When a neutral hydrogen interstitial defect in Co5Se8 (I-4m2, no. 119) (supercell of 26 atoms, under selenium-rich conditions) is calculated with DFT-PBEsol, the formation energy is -0.1 eV.
We ran DFT-HSE06 on wolframite-type scandium orthotantalate and found that its calculated band gap is 5.8 eV.
When a neutral nickel self-interstitial in Al3NiY3 (P-1, no. 2) (periodic cell with 28 atoms) is calculated with TASK, the density of states within about 0.4 eV of the Fermi level is 0.638 states/eV per atom.
We ran PET-OMat-S (machine-learned potential) on PtSbSe (P3m1, no. 156) and found that its volume is 22 Å³/atom.
When a (110) slab of InCuAuTi (F-43m, no. 216) (t_film = 4.5 Å) is calculated with DFT-r2SCAN, the work function is 4.3 eV.
When a neutral chlorine vacancy defect (next to 2 Li and 1 Tl) in TlLiCl4 (C2/m, no. 12) (periodic cell with 36 atoms) is calculated with DSH (remark: doubtful), the calculated widest gap near the Fermi level is 2.060 eV, the calculated gap between filled and empty levels is 2.060 eV, the net spin moment of the cell is 1 μB and the largest spin moment on one atom is 0.400 μB.
When a neutral iron vacancy defect in Ni5PtCoFe (P4/mmm, no. 123) (periodic cell with 32 atoms) is calculated with DFT-PBEsol, the mean outward shift of the defect site's first shell of neighbours is -0.016 Å and the largest shift of a host atom is 0.024 Å.
When a silicon atom occupying an aluminum lattice site in AlCa2O4 (I4/mmm, no. 139) (1 of 5 replaced) is calculated with DFT-HSE06, the substitution energy is -2.6 eV.
When a (100) slab of TaTi (P4/nmm, no. 129) (t_film = 14.7 Å) is calculated with r2SCAN+SOC, the surface energy is 2.1 J/m2.
When a (10-11) slab of Ag6Au7 (R-3m, no. 166) (t_film = 13.9 Å) is calculated with vdW-DF-C09 (remark: doubtful: the k-mesh, or the interpolation on it, may be too coarse), the density of states within about 0.2 eV of the Fermi level is 0.262 states/eV per atom.
When WGaInO6 (P-42_1m, no. 113) is calculated with DFT-PBEsol, the bulk modulus is 198 GPa.
We ran SCAN0 on MnAg2MgO4 (P2/m, no. 10) and found that its calculated widest gap near the Fermi level is 2.411 eV, its calculated gap between filled and empty levels is 2.411 eV and its largest spin moment on one atom is 3.016 μB.
When a neutral oxygen interstitial defect in RuMgAs (Pnma, no. 62) (periodic cell with 24 atoms) is calculated with DFT-PBEsol, the density of states within about 0.4 eV of the Fermi level is 0.426 states/eV per atom.
When a scandium atom occupying a molybdenum lattice site (site 2 of 4) in Mo4SSeTe6 (P1, no. 1) (1 of 16 replaced) is calculated with r2SCAN+rVV10, the lattice constant a is 3.496 Å, the lattice constant b is 6.058 Å, the lattice constant c is 14.18 Å, the mean distance from the doped site to its 6 nearest neighbours is 2.741 Å and the change in volume per atom is 1.262 %.
When a neutral molybdenum vacancy defect in Al3Zn9Mo2 (P-3m1, no. 164) (42-atom supercell, referenced to the pure elements) is calculated with PET-OMat-S (machine-learned potential), the formation energy is 2.4 eV.
When a (010) slab of NiLaGe2 (Pnma, no. 62) (t_film = 10.5 Å) is calculated with DFT-PBEsol, the density of states within about 0.2 eV of the Fermi level is 0.569 states/eV per atom.
When CuAl2-type NiTa2 is calculated with DFT-r2SCAN, the formation energy is -0.2 eV/atom.
We ran DFT-r2SCAN on a hafnium atom occupying a copper lattice site in cupric molybdate-III (P-1, no. 2) (1 of 4 replaced) (remark: not the ground state) and found that its net spin moment of the cell is 1 μB and its largest spin moment on one atom is 0.328 μB.
We ran r2SCAN+SOC on Pt2W2NbSi6 (Cm, no. 8) and found that its volume is 14 Å³/atom.
When CuAg3N4C4O4 (P-1) is calculated with TM (remark: doubtful: it includes the strain energy of another functional's geometry), the energy of mixing from AgNCO and CuNCO in the Cmcm structure is -0.489 meV/atom.
When a (100) slab of AgLiSO4 (I-4, no. 82) (t_film = 12.7 Å) is calculated with WC, the electron affinity is 3.8 eV.
We ran DFT-r2SCAN on a neutral aluminum vacancy defect (site 1 of 2) in montebrasite (LiHAlPO5) (periodic cell with 36 atoms) and found that its mean outward shift of the defect site's first shell of neighbours is 0.039 Å and its largest shift of a host atom is 1.594 Å.
We ran PET-OMAD-S (machine-learned potential) on GaNaK2H6 (Fm-3m, no. 225) and found that its shear modulus (Hill average) is 20.18 GPa, its Young's modulus (Hill average) is 47.73 GPa, its elastic constant C11 is 52.43 GPa, its elastic constant C12 is 11.41 GPa, its elastic constant C44 is 19.96 GPa and its highest zone-centre vibration of the computed cell is 1494 cm⁻¹.
We ran PET-OMAD-S (machine-learned potential) on a (11-20) slab of Hf3C2 (R-3m, no. 166) (t_film = 9.8 Å) and found that its surface energy is 2.8 J/m2.